Computed values

crystal; space group; method; remark; magnetic moment [Bohr magnetons per atom]
Cu2SnS4; #82; r2SCAN meta-GGA; the magnetic order is undecided; 0.11
Fe2O3·5H2O; #5; r²SCAN+rVV10; -; 0.00
RaCrO3; #194; r²SCAN+U; -; 0.40
HgMnS2; #160; r2SCAN meta-GGA; -; 0.00
Ca3La2Pb3; #193; r²SCAN+rVV10; -; 0.00
NaFe4O2N3; #36; r2SCAN meta-GGA; -; 0.00
Cu3TaTe3S; #160; r2SCAN meta-GGA; -; 0.00
CoNi3Zn2Al2; P4/mmm; r2SCAN meta-GGA; -; 0.00
Ba4Ta2WMoO12; #141; r2SCAN meta-GGA; -; 0.00
AcCrO3; #221; r²SCAN+U; -; 0.00
FrFeMo2O8; #12; r²SCAN+U; -; 0.00
LaCuAs2; P4/nmm; r2SCAN meta-GGA; -; 0.00
Al2CrS4; I4/m; r²SCAN+rVV10; -; 0.00
Sc2RhAl3; P63/mmc; r2SCAN meta-GGA; -; 0.00
NaAuSb; #59; r2SCAN meta-GGA; -; 0.00
LiGaGe; #186; r²SCAN+rVV10; -; 0.00
CrMoCl6; #162; r²SCAN+U+rVV10; -; 0.00
TiFeRu2; #225; DFT (PBE); -; 1.00
CaInBr3; #63; r²SCAN+rVV10; -; 0.00
TlCr2F6; #5; r²SCAN+U; -; 0.00
TiNF; #74; HSE06 hybrid DFT; -; 0.00
CoFe3O6; #8; HSE06 hybrid DFT; -; 0.10
CsI; #187; HSE06 hybrid DFT; -; 0.00
C15 YbNi2; -; r2SCAN meta-GGA; -; 0.21